Computed values

crystal; method; height of Rh above the clean surface's top atoms [Å]; displacement of Rh from the lattice site [Å]; distance from Rh to the nearest Si [Å]; distance from Rh to the nearest Mo [Å]; Bader charge of Rh [e]; largest displacement of a host atom [Å]
Rh_Si in tetragonal MoSi2(110) (Mo/Si termination, site depth 2.3 Å); rev-vdW-DF2; -2.17; 0.18; 2.50; 2.56; -0.70; 0.10